Simulation summary

- Si2CGe [P3m1]: revPBE formation energy 0.39 eV per atom